First-principles data

Crystal; Case; Method; Remark; ¹¹⁵In C_Q [MHz]; Quadrupolar asymmetry parameter η_Q
low-density amorphous InGaZnO4 (4.75 g/cm³); "In atom (bonded to 5 O and 1 H; to 6 O without the defect; 2.28 Å from the defect) at an O vacancy holding one H (charge +1; as H on metal; the missing O was bonded to 2 In and 1 Ga; nearest metals Ga at 1.8 Å, In at 2.3 Å, In at 2.4 Å, Ga at 3.3 Å and Zn at 3.4 Å)"; r²SCAN; "such values missed their lab check, which had only other elements; a learned potential made the glass; the sign means little, as η is near 1"; -164; 0.94